First-principles data

With HSE, we obtain for tetragonal Br$_2$CuLi (I-42d) a calculated least direct gap of 3.49 eV and a calculated band gap with spin-orbit coupling of 3.47 eV.
Calculations on tetragonal AcCaMo$_2$O$_8$ (I-4) with r2SCAN+U yield a calculated least direct gap of 1.12 eV and a calculated band gap with spin-orbit coupling of 0.89 eV.